{"formula": "I4/mmm TiAl3(001) on P-4m2 AlInAs2(001) [zincblende (100)]", "xc": "r2SCAN+rVV10", "shortest nearest-neighbor distance across the interface [angstrom]": 2.53, "interface dipole barrier [eV]": 0.35}
{"formula": "interface between Nb₀.₇Al₀.₃O₂.₂ and 4H-SiC", "xc": "dielectric-dependent PBE0", "remark": "a learned potential made the glass", "calculated electronic band gap of the insulating layer [eV]": 5.797}
{"formula": "P42/nmc HfO2(100), distorted by relaxation, on Fm-3m TiN(100)", "xc": "r2SCAN+rVV10", "remark": "this method missed its lab check", "out-of-plane optical permittivity ε_∞,⊥ of the film": 4.88}
{"formula": "3C-SiC(001) contacted by ZrNi₂Si₂", "xc": "r2SCAN with HSE06 band edges", "remark": "this method failed its lab check", "barrier height Φ_Bn [eV]": 0.55, "barrier height Φ_Bp [eV]": 1.68}
{"formula": "Zr₃GeO₈(001) [I-42m] on a Ta(100) [Im-3m] substrate", "xc": "r2SCAN+rVV10", "remark": "an idealized interface; this method failed its lab check", "inverse interface capacitance 1/C_i (ions frozen) [m²/F]": -2.5, "clamped-ion EOT penalty [angstrom]": -0.9}
{"formula": "junction between SrSnO3 and BaGe0.75Ti0.25O3, pseudomorphic on BaGe0.75Ti0.25O3(001)", "xc": "a dielectric-dependent hybrid with spin–orbit coupling", "E_v(SrSnO3) - E_v(BaGe0.75Ti0.25O3) [eV]": -0.869, "calculated E_g(SrSnO₃) [eV]": 4.619, "calculated E_g(BaGe0.75Ti0.25O3) [eV]": 3.231}
{"formula": "PbZr0.25Ti0.75O3/KNbO3 on GdScO3(001)", "xc": "a dielectric-dependent hybrid with spin–orbit coupling", "remark": "this method failed a lab check: barrier for electrons", "E_c(KNbO₃) - E_c(PbZr₀.₂₅Ti₀.₇₅O₃) [eV]": -0.443}
{"formula": "Pt₃Mo gate electrode on ZrO₂", "xc": "r²SCAN", "remark": "a learned potential made the glass; this method failed a lab check: effective work function on HfO₂", "gate electrode EWF [eV]": 4.780}
{"formula": "NbB(010) [Cmcm] on a NdS(100) [Fm-3m] substrate", "xc": "r2SCAN+rVV10", "work of separation per unit area [J m-2]": 1.96, "shortest nearest-neighbor distance across the interface [angstrom]": 2.48, "ΔΦ (NbB relative to NdS) [eV]": 1.89}
{"formula": "TaBO₄(110) [I4₁/amd] on a BeO(10-10) [P6₃mc] substrate", "xc": "r2SCAN+rVV10 with HSE06 band edges", "E_v(TaBO₄) - E_v(BeO) [eV]": -2.15, "E_c(TaBO₄) - E_c(BeO) [eV]": -6.45}
{"formula": "Pt(111) [Fm-3m] on a Ti₃AlC₂(0001) [P6₃/mmc] substrate", "xc": "r2SCAN+rVV10", "work of separation per unit area [J m-2]": 6.09, "shortest nearest-neighbor distance across the interface [angstrom]": 2.48, "ΔΦ (Pt relative to Ti₃AlC₂) [eV]": 0.99}
{"formula": "B in place of Si at the interface of WSi2(110) on Si(001)", "case": "1.12×10¹⁴ per cm²", "xc": "HSE", "remark": "an idealized interface; the same calculation in r2SCAN failed its lab check", "ΔE vs. main interface site (Si site, Si interior) [eV]": 1.35, "ΔE (substituting for Si in Si atomic layer 3, relative to the main interface site) [eV]": 0.67, "relative energy when substituting for Si in the first Si atomic layer (main interface site = 0) [eV]": 0.00, "E(Si site, bulk WSi₂) − E(main interface site) [eV]": 1.79}